{"formula": "free-standing Hf₀.₅Zr₀.₅O₂ slab (parent phase: polar orthorhombic Pca21, orientation: (111), cation layers: 5)", "case": "polar axis c, Hf and Zr in alternate planes, with 1 × (O replaced by N on the positive face and H⁺ added on the negative face) per 45 Å² cell", "xc": "r2SCAN+rVV10", "remark": "not checked against measurements", "mean bond length of N bound to 4 cations inside the film [Å]": 2.13, "mean q_Bader of N (4 cation neighbours, interior of the film) [e]": -1.64}